Simulation summary

Formula & Space group & System & Functional & Remark & Result \\
\hline
V$_2$Mo$_3$ & R$\bar{3}$m, No. 166 & - & DFT-PBEsol & - & bulk modulus 248 GPa \\
KTlI$_2$ & R3m, No. 160 & +4.5% uniaxial strain along [11-20], other dimensions held & PET-OMat-S (machine-learned potential) & - & energy relative to the unstrained cell 4.536 meV/atom; uniaxial stress, positive in tension 0.671 GPa \\
TiNiSi$_4$ & R$\bar{3}$m, No. 166 & +0.75% uniaxial strain along [11-20] & DFT-r2SCAN & - & density of states within about 0.2 eV of the Fermi level 0.326 states/eV per atom; energy relative to the unstrained cell 0.450 meV/atom; uniaxial stress, positive in tension 1.276 GPa \\
FeNi$_2$Ag & R$\bar{3}$m, No. 166 & - & DFT-PBEsol & - & elastic constant C12 130.9 GPa; elastic constant C13 111.2 GPa; elastic constant C33 303.2 GPa; elastic constant C44 52.82 GPa; largest spin moment on one atom 2.678 μB; Poisson's ratio (Hill average) 0.337 \\
Pt$_2$Cu$_2$AsPS$_4$ & Cm, No. 8 & at 8 GPa & DFT-r2SCAN & without LO-TO splitting & highest zone-center phonon 471 cm⁻¹ \\
MgZn$_7$S$_2$O$_6$ & P3m1, No. 156 & - & DFT-r2SCAN & - & formation energy -1.6 eV per atom \\
W$_3$Al$_2$ & P4/mbm, No. 127 & - & DFT-r2SCAN & - & density of states within about 0.2 eV of the Fermi level 0.620 states/eV per atom \\
Co2Sn3 & P-3m1 & - & DFT-PBEsol & - & bulk modulus 121 GPa \\
NiAs-type scandium monotelluride & - & - & DFT-HSE06 & doubtful: it includes the strain energy of another functional's geometry & formation energy -1.3 eV per atom \\
Sr$_3$Be$_3$SbAs$_2$H$_3$ & R3, No. 146 & - & PBEsol+D3(BJ) & - & electron effective mass 0.58 electron masses \\
TiAlRu$_2$ & C2/m, No. 12 & - & DFT-r2SCAN & - & volume 14 Å³ per atom \\
Cu2B2STeSe2 & C2 & - & optPBE-vdW & - & bulk modulus 83 GPa \\